Calculated properties

According to r2SCAN on HSE06 geometries, the point defect Os$_\text{Si}$ in alpha-quartz SiO$_{2}$ (charge -1, spin 3/2, about C2 symmetry, nucleus: O with 2 Si at 1.61 Å, 4.44 Å from the atom with the most spin, mean of 2 alike) has a nuclear quadrupole coupling constant of ¹⁷O of -5.24 MHz and a Voronoi spin population of the atom of 0.002 electrons. At the PBEsol on rescaled r2SCAN geometries level, Al2Sc (space group Fd-3m) (remark: not checked against measurements) shows a bulk ballistic conductance per unit area along [011] at room temperature of 0.545 ×10¹⁵ S/m². According to LAK on r2SCAN geometries, heavily doped AlP (F-43m) with 3.12% substitution of P by Si ([Si] = 7.6×10²⁰ cm⁻³) (ordered neutral dopants, r2SCAN lattice parameters of the pristine host, site symmetry -43m, spin-orbit coupling neglected) (remark: not checked against measurements; another form is close in energy, and other methods may prefer it; its carriers are neither clearly free nor bound) has a doping-induced conduction band edge shift (aligned at the host cores) of 0.030 eV, an unfolded weight at the conduction band edge E$_{c}$ of 100 %, a Si contribution to the conduction band minimum of 1.0 % and a difference in conduction band edge energy between spin channels (minority minus majority) of 0.007 eV. At the RPBE level, diffusion of La through the fcc Rh lattice (remark: the same calculation in r2SCAN missed its lab check) shows an activation energy of diffusion, E$_{a}$, with any defect formation energy included of 2.53 eV. At the DD-r2SCAN level, a Si$_\text{Hf}$-Va$_\text{O}$ pair in monoclinic HfO$_{2}$ (space group P2$_{1}$/c, no. 14) (O site with Hf coordination number 3 and average bond distance 2.08 Å, supercell moment 0 μB for charge -2, 1 μB for charge -3, metastable atomic arrangement for charge -3) (remark: a lower electronic state was found; it has rearranged away from the named sites; one charge is never the lowest (negative U); the host also self-traps holes; such values missed their lab check) shows an E$_{em}$^vert (h⁺ capture, initial q = -3) of 4.77 eV. According to r2SCAN ΔSCF on r2SCAN+rVV10 geometries, an N atom (in C11H24N3Zr; bonded to 2 C and Zr; N-C 1.44 to 1.45 Å, N-Zr 2.11 Å) of reacted ZrCp(NMe2)3 (turned into C11H24N3Zr (with H from the slab, on O)) on (001)-oriented anatase TiO$_{2}$ after surface hydroxylation (4.7 × 10¹⁴ terminal OH groups/cm²) (coverage 0.78 × 10¹⁴ cm⁻²) (remark: its lab check passed, but had no case like this; the real surface's full reconstruction is left out; other products may be lower) has a N 1s binding energy (referenced to the vacuum level of the adsorbate-free surface, calibrated to one measured line) of 402.43 eV. At the r2SCAN ΔSCF on r2SCAN+rVV10 geometries level, a surface Ni atom (bonded to 4 Si, and to C and Pt of the adsorbate; 0.3 Å above the adsorbate-free surface's top heavy atom) beside reacted Pt(MeCp)Me3 (split into C2H6Pt (on Ni and Si), C6H7 (on Ni and Si) and CH3 (on Si)) on bare (010) surface of NiSi (space group Pnma, b < a and b < c) (coverage 0.89 × 10¹⁴ cm⁻²) (remark: its lab check passed, but had no case like this; the thin slab distorts; the surface is metastable, as it has a lower form; its calibration, in a metal, may not carry over; other products may be lower) shows a Ni 2p3/2 BE (vs. E$_{F}$, one-point calibration to experiment) of 852.87 eV. According to r2SCAN on r2SCAN+rVV10 geometries, the reaction B-N + CH3OH → B-OCH3 + H-N of one molecule with one B-N bond in amorphous SiBCN with 8 at.% H (Si$_{28}$B$_{24}$N$_{54}$C$_{8}$H$_{10}$ model) (reaction at one typical bond 1.51 Å long, with 2 N and 1 C around the attacked boron and 1 B and 2 Si around the outgoing nitrogen, whose remaining bonds lie 124° and 140° from the reacting bond) (remark: not checked against measurements; the glass is a bond-switching model; this glass's gap and easiest reactions may be those of defects) has a relative energy ΔE of the reactant complex (free gas + empty glass = 0) of -0.26 eV. At the PBE0-D3(BJ)/SMD//B3LYP-D4 level, the Si-O bond-breaking step in wet etching of SiO$_{2}$ (modeled by the Si(OH)$_{2}$F-OSiH$_{3}$ cluster) by liquid water (A-type (associative) path, +1 explicit H2O, neat water) (remark: this method missed its lab check; in ωB97M-V/SMD it lies below a neighboring minimum, so is no barrier from that side) shows a relative Gibbs energy of TS3 (Si-O scission, 25 °C, separated reactants = 0) of 52.6 kJ mol⁻¹. At the DD-r2SCAN level, Zn on Ga's site in β-Ga2O3 (space group C2/m) (on the Ga site with 4 O neighbours at a mean 1.84 Å, net spin 1 μB at charge 0 and 0 μB at charge -1, in a metastable form at charge -1) (remark: the host also self-traps holes; such barriers missed their lab check, and real ones can be far lower) shows a Marcus barrier for hole capture in charge state -1 of 0.04 eV. At the LAK on r2SCAN geometries level, a Ga atom (bonded to 4 O; 3.63 Å from the defect) at an O vacancy (charge +2; the missing O was bonded to 1 In, 1 Ga and 1 Zn; nearest metals In at 2.1 Å, Ga at 2.1 Å, Zn at 2.4 Å, In at 3.2 Å and Ga at 3.3 Å) in amorphous 3:1:1 indium-gallium-zinc oxide (remark: such values missed their lab check; a learned potential made the glass) shows a ⁷¹Ga quadrupole coupling C_Q (eQV_zz/h) of 16.8 MHz. According to r2SCAN+rVV10 on r2SCAN geometries, an Ni atom dissolved interstitially in amorphous TiSi$_{2}$O$_{6}$ (mean of per-cell minimum-energy sites) (remark: not checked against measurements; a learned potential made the glass) has a transition level ε(2+/+) measured from the VBM of 2.12 eV. According to harmonic transition-state theory on optB88-vdW//rev-vdW-DF2, the reaction Al(CH3CH(CH2)CH3)3* + CuI* → Al(CH3CH(CH2)CH3)3I* + Cu* on Al/Cu-terminated θ-CuAl2(101) (remark: the same calculation in rev-vdW-DF2 missed its lab check on barriers; only an estimate, as no saddle converged) has a log10 k$_{fwd}$ (s⁻¹ per site, unit coverages) at 200 °C of 8.7, a log10 k$_{fwd}$ (s⁻¹ per site, unit coverages) at 300 °C of 9.3, a log10 k$_{fwd}$ (s⁻¹ per site, unit coverages) at 400 °C of 9.8 and a log10 of the backward rate constant in site⁻¹ s⁻¹ at 300 °C and unit coverages of 11.3. At the DD-r2SCAN level, the point defect Te$_\text{Ge}$ in diamond-cubic Ge (lowest formation energy configuration for each q) shows an Ω$_{rel}$ for q = +2 with E$_{F}$ at the valence-band maximum of 18.7 Å^3, a relaxation volume for q = +2, E$_{F}$ at the CBM of 34.2 Å^3, a dΔE_f/dε for (001) in-plane biaxial strain (positive in tension), q = +2, ε$_{F}$ = 0 at the VBM of -112 meV/% and a strain derivative of the defect formation energy under uniaxial tension along [110], charge state +2, Fermi level at the VBM of -55 meV/%. At the PBE0-D3(BJ)/SMD//B3LYP-D4 level, Si–N scission by HF$_{2}$⁻(aq) at SiF$_{2}$-NH in cyclo-SiF$_{2}$NH(SiH$_{2}$NH)$_{3}$ (Si3N4 cluster model) (3 added explicit waters, c(etchant) = 1 mol/L, along the associative path) (remark: this method missed its lab check) shows a complexation free energy at 25 °C (reactant complex minus separated reactants) of 16.8 kJ mol⁻¹, a Gibbs free energy change at 25 °C from the separated reactants to transition state 1 (Si-F bond-forming step) of 38.4 kJ mol⁻¹, a G$_{rel}$ of the 1st intermediate (adduct, T = 25 °C, referenced to separated reactants) of 9.4 kJ mol⁻¹, a relative Gibbs energy of TS2 (2 H transfers, 25 °C, separated reactants = 0) of 23.6 kJ mol⁻¹, a ΔG(separated reactants → adduct Int2) at 25 °C of 5.0 kJ mol⁻¹ and a ΔG(INT3, adduct) vs. separated reactants at 25 °C of 6.2 kJ mol⁻¹. At the RPBE + transition-state theory with a kT/h prefactor level, a Ge dangling bond (backed by three Ge) near the interface of Al2O3 on Ge(001) (0.7 Å into the Ge from interface 1, the upper (001) face of Ge against Al2O3, total charge 0, reaction: Ge-H → H in one of that atom's back bonds) (remark: one path at one site in one model; a route with other bond changes is lower; not checked against measurements) shows a common logarithm of the forward rate coefficient in s⁻¹, with zero-point correction, at 125 °C of 2.9, a common logarithm of the forward rate coefficient in s⁻¹, with zero-point correction, at 400 °C of 7.2, a log10(k$_{rev}$/s⁻¹) with zero-point energy correction at 125 °C of 6.8 and a log10(k$_{rev}$/s⁻¹) with zero-point energy correction at 400 °C of 9.5. At the PBEsol on HSE06 geometries level, the point defect Re$_\text{Al}$ in wurtzite AlN (charge +3, spin 1/2, about Cs symmetry, nucleus: Al with 4 N at 1.84 to 1.98 Å, 3.22 Å from the atom with the most spin, mean of 2 alike) (remark: the isotropic part lacks core polarization) shows an a$_{iso}$(²⁷Al) of 21.2 MHz and an axial part b of the aluminum-27 hyperfine interaction (A∥ = A$_{iso}$ + 2b) of 2.59 MHz. At the r2SCAN+rVV10 with HSE06 band edges level, the point defect F$_\text{i}$ in Mg$_{3}$CdTe$_{4}$ (space group P-43m, no. 215) (ordered alloy) (remark: a lower state may be missing) shows a maximum stable charge state, q$_{max}$ of 1 e and a lowest stable charge state q of -1 e. According to r2SCAN+rVV10//rev-vdW-DF2, CH$_{3}$C(O)$_{2}$CHC(C)O* → CH$_{3}$C(O)O* + CHC(C)O* on Ir(100) (remark: the same calculation in rev-vdW-DF2 missed its lab check) has an energy barrier for the surface reaction from the adsorbed initial state of 0.91 eV. At the PBEsol on r2SCAN geometries level, Ge diffusing by the vacancy mechanism in TaN (space group P-62m, no. 189) (Ta sublattice, paired with V_Ta, rich limits at the elemental references or the onset of spontaneous vacancy formation, other compounds not considered) (remark: the same calculation in r2SCAN missed its lab check; may not be converged with the cell's size; a structure wasn't relaxed in its final electronic state; diffusion in real samples may be far faster) shows an activation energy for diffusion including vacancy formation in the tantalum-rich limit of 7.48 eV and an activation energy for diffusion including vacancy formation in the nitrogen-rich limit of 4.79 eV. At the binary-encounter-Bethe (BEB) theory on Hartree-Fock orbitals with an ωB97M-V threshold level, gaseous CoCp(chd) (name: (1,3-cyclohexadiene)(cyclopentadienyl)cobalt) (remark: not checked against measurements; its ionization threshold is unsure) shows a σ$_{max}$ (total electron-impact ionization) of 27.2 Å² and an electron energy at the peak of the ionisation cross section of 82 eV. At the optB86b-vdW on r2SCAN geometries level, the point defect Mg$_\text{Al}$ in Ti$_{2}$AlN (space group P6$_{3}$/mmc, no. 194) (remark: not checked against measurements) shows a solution energy of Mg relative to bulk Mg and bulk Al of 1.16 eV. At the r2SCAN on PBEsol geometries level, Ga on Nb's site at the 1/2⟨111⟩ screw dislocation in Nb (space group Im-3m) (Burgers vector 1/2⟨111⟩, line along ⟨111⟩, one defect per 8.5 Å of line) (remark: this method missed its lab check in other metals) shows a segregation energy to the dislocation, sign chosen so that positive means attraction of 0.12 eV. According to DFT-r2SCAN, the point defect Mg$_\text{C}$ in beta-SiC (defect charge +1, 1 unpaired spin, Mg shifted off its lattice site, akin to an interstitial-vacancy complex) (remark: rough, as its electronic state depends on the k-points) has an off-center displacement of Mg of 1.32 angstrom. At the harmonic transition-state theory on r2SCAN+rVV10//rev-vdW-DF2 level, IrCl₃(ads) → IrCl₂(ads) + Cl(ads) on Si-terminated IrSi(011), axes b < a < c, at an Ir precoverage of 19.1 nm⁻² (slab cell with a surface area of 1.57 nm²) (remark: the same calculation in rev-vdW-DF2 missed its lab check on clean surfaces' barriers; the surface itself rearranges; may be too fast, as any rise to the separated fragments isn't counted) shows a log₁₀ of the surface reaction probability per collision from the gas phase at 300 °C of 0.0. According to r2SCAN ΔSCF on r2SCAN+rVV10 geometries, an O atom (in HOZn; bonded to H and Zn, and to Zn of the surface) of the adsorbed product of the step O-ZnEt* + OH → O-Zn(OH)* + Et (earlier: ZnEt2 binds at O-H and loses Et as C2H6) on hydroxyl-terminated wurtzite ZnO(0001) with bridging OH at a surface density of 5.6 nm⁻² (coverage 0.92 × 10¹⁴ cm⁻²) (remark: not checked against measurements; the slab has an unscreened polarization field; the product may have lower forms) has an oxygen 1s core-electron binding energy shift (ΔCEBE) from O bonded to 2 H in gaseous H$_{2}$O of -5.10 eV, an initial-state component of the O 1s binding energy shift with respect to O coordinated by 2 H atoms in gaseous H$_{2}$O of -1.73 eV and a final-state contribution to the O 1s core-level shift relative to O bonded to 2 H in gas-phase H$_{2}$O of -3.37 eV. At the PBEsol on HSE06 geometries level, C on O's site next to Ta on Hf's site in HfZrO4 (space group Pc) (polar orthorhombic phase, Hf and Zr in alternate (001) planes, charge 0, spin 1/2, on the O site with 2 Hf and 1 Zr at a mean 2.11 Å, about C1 symmetry, nucleus: Zr with 6 O at 2.04 to 2.30 Å and 1 C at 2.26 Å, 2.26 Å from the atom with the most spin) (remark: hardly checked against measurements for such a metal; this charge is never the stable one; the isotropic part is numerically unsure by about 3 MHz; the isotropic part lacks core polarization) shows an a$_{iso}$(⁹¹Zr) of 1.59 MHz. According to optB88-vdW//rev-vdW-DF2, the reaction Cu(P(CH3)3)Cp(g) + 1/2 Al(C2H5)3(g) → Cu(s) + 1/2 Al(C2H5)2Cp(g) + 1/2 CpH(g) + P(CH3)3(g) + 1/2 C2H4(g) (remark: this method missed its lab check, putting depositions too far uphill) has an electronic reaction energy ΔE$_{r}$ of -0.10 eV, a ΔG$_{rxn}$ (200 °C, each gas at 1 bar) of -0.76 eV, a ΔG$_{rxn}$ (300 °C, each gas at 1 bar) of -0.88 eV and a ΔG$_{rxn}$ (400 °C, each gas at 1 bar) of -1.00 eV. According to ωB97M-V/C-PCM//B3LYP-D4, aqueous Ge–O bond hydrolysis in the SiGe oxide cluster model Ge(OH)$_{3}$-OSiH$_{3}$ (A-type (associative) path, +1 explicit H2O, neat water) (remark: this method missed its lab check; in ωB97M-V/SMD it lies below a neighboring minimum, so is no barrier from that side) has a Gibbs free energy change at 25 °C from the separated reactants to transition state 1 (Ge-O bond-forming step) of 22.1 kJ mol⁻¹. According to DFT-r2SCAN, a Ge$_\text{Zr}$-N$_\text{O}$ pair in monoclinic ZrO$_{2}$ (charge +1, at a 3-fold site of O, C1 symmetry, local vibrational mode: the only one, mainly a stretch of O-N) has a kinetic energy distribution (KED) fraction for the N atom in the defect of 0.53 and a squared amplitude of the normalised mass-weighted eigenvector on one O atom at a distance of 1.49 Å from the defect N of 0.44. According to collision-limit rate theory on ωB97M-V//ωB97X-D3(BJ), the gas-phase protolysis HfH3Cl + H2 → HfH4 + HCl (remark: this method missed its lab check on rates; no saddle was found, and the real rate may be far lower) has a common logarithm of an upper bound on the second-order rate coefficient in cm³ molecule⁻¹ s⁻¹ at 100 °C in the infinite-pressure limit of -38.4, a common logarithm of an upper bound on the second-order rate coefficient in cm³ molecule⁻¹ s⁻¹ at 200 °C in the infinite-pressure limit of -32.1, a common logarithm of an upper bound on the second-order rate coefficient in cm³ molecule⁻¹ s⁻¹ at 300 °C in the infinite-pressure limit of -28.1 and a common logarithm of an upper bound on the second-order rate coefficient in cm³ molecule⁻¹ s⁻¹ at 400 °C in the infinite-pressure limit of -25.2. At the harmonic transition-state theory on RPBE//rev-vdW-DF2 level, the reaction SiH3CH3* → CH3* + SiH3* on Si-terminated PtSi(011) (axes b < a < c) precovered with 17.7 Pt per nm² (surface cell area 1.58 nm²) (remark: an adsorbed state may be short-lived; it may split as it lands; only an estimate, as no saddle converged; the reactant is unbound in this method, so this means little) shows a log10 of the forward rate coefficient in s⁻¹ at 200 °C of 1.4, a log10 of the forward rate coefficient in s⁻¹ at 300 °C of 3.1 and a log10 of the forward rate coefficient in s⁻¹ at 400 °C of 4.3.